compound; symmetry; system; method; adsorption energy of intact CH₄ from a machine-learned potential, with geometries optimized by the same potential [eV]
tetragonal Pd₄Cu₃Si; #139; (114) surface; PET-MAD; -0.19
rhombohedral Zr₂Zn₃Al; #166; (0001) surface; PET-MAD; -0.54
hexagonal Sr₂Pt₇In₁₂; #174; (213̄1) surface; PET-MAD; -0.32
hexagonal ScMnSi; #189; (112̄1) surface; PET-MAD; -0.43
tetragonal Ta₅Pd₂; #139; (001) surface; PET-MAD; -0.63